SevenNet-0 (machine-learned potential) predicts that Al2GaF9 in P-3m1 (remark: doubtful: the cell and its end members may not have kept one structure) has a ΔH_mix relative to AlF3 (Pm-3m) and GaF3 (Pm-3m) of 6.437 meV/atom.